DFT results

crystal & symmetry & functional & result \\
\hline
SrNb$_{4}$O$_{6}$ & No. 123 & r2SCAN & lightness (L*) 72; a* value -5; CIELAB b* 14; CIELAB chroma C* 14 \\
La$_{5}$Sc$_{4}$Ge$_{4}$ & No. 87 & r2SCAN & Sc magnetic moment 0.27 Bohr magnetons; Ge magnetic moment -0.06 Bohr magnetons \\